First-principles data

DFT (r2SCAN) run on Nb3MoN4 (P-6m2), B substituting for N (next to 6 Nb), 1 in 16 finished: lattice constant a = 2.965 Å, lattice constant c = 11.11 Å, mean distance from the doped site to its 6 nearest neighbours = 2.202 Å, change in volume per atom = 0.652 %
r2SCAN+rVV10 run on K4ZnSb2 (R-3m), (11-20) surface, 8.9 Å film finished: surface energy = 0.35 J/m2
hybrid DFT (HSE06) run on MgAuIn (110) (F-43m, no. 216), 6.8 Å thick film finished: calculated band gap = 0.00 eV
HSEsol run on LiAuP2 (010) (C2/m, no. 12), 11.3 Å thick film finished: calculated band gap = 0.00 eV